First-principles data

- gaseous SeOF4, name: tetrafluorooxoselenium: PBE0-D3(BJ)//ωB97X-D3(BJ) (remark: this method's mean absolute error is over its lab check's limit) adiabatic electron affinity (AEA) 3.81 eV